{"formula": "(0001) rhombohedral VAlO3 surface", "sg": "R-3", "case": "d_slab = 9.1 Å", "xc": "PBE", "magnetic moment [μB/atom]": 0.40}
{"formula": "orthorhombic AuCuIn8", "sg": "C222", "xc": "PET-MAD-S 1.6 (machine-learned potential)", "formation energy [eV/atom]": -0.09}
{"formula": "(0 1 0) monoclinic CSi2 surface", "sg": "C2/m", "case": "d_slab = 9.7 Å", "xc": "LDA", "density of states within about 0.2 eV of the Fermi level [states/eV per atom]": 0.232}
{"formula": "barium sulfide", "case": "thin film exposing the (110) face, ca. 11 Å thick, outermost barium exchanged for calcium", "xc": "PBE", "ionization potential [eV]": 4.49}
{"formula": "(0001) β-germanium nitride surface", "sg": "P63/m", "case": "d_slab = 6.2 Å", "xc": "PBEsol", "ionization potential [eV]": 6.26}
{"formula": "TlAs", "case": "thin film exposing the (110) face, ca. 9 Å thick, outermost arsenic exchanged for phosphorus", "xc": "PBE+D3(BJ)", "theoretical smallest direct gap [eV]": 0.352}
{"formula": "(11-20) rhombohedral Hf2NP surface", "sg": "R-3m", "case": "d_slab = 3.4 Å", "xc": "PBE", "work function [eV]": 3.62}
{"formula": "orthorhombic TiGeO4", "sg": "Cmmm", "xc": "rigid-ion Morse (force field)", "volume [Å³/atom]": 9.9}